DFT results

At the r2SCAN meta-GGA level, tetragonal MgZrIr4Zn2 (P4/mmm) shows a plasma frequency of 5.71 eV, a rms Fermi velocity of 7.65 ×10⁵ m/s, a resistivity times mean free path of 11.9 ×10⁻¹⁶ Ω m², a lowest plasma frequency of 5.69 eV, a highest plasma frequency of 5.74 eV and a resistivity times mean free path along best axis of 11.7 ×10⁻¹⁶ Ω m². At the r2SCAN meta-GGA level, Hf3Ti2Ga3 (P63/mcm) shows a plasma frequency of 2.13 eV, a rms Fermi velocity of 2.39 ×10⁵ m/s, a resistivity times mean free path of 28.4 ×10⁻¹⁶ Ω m², a lowest plasma frequency of 1.87 eV, a highest plasma frequency of 2.56 eV and a resistivity times mean free path along best axis of 21.6 ×10⁻¹⁶ Ω m².